{"compound": "Al2O3", "system": "Ga migration by the interstitial mechanism, corundum, charge +1", "method": "RPA+ on r²SCAN's orbitals", "remark": "this method missed its lab check", "activation energy for 3D migration [eV]": 1.86}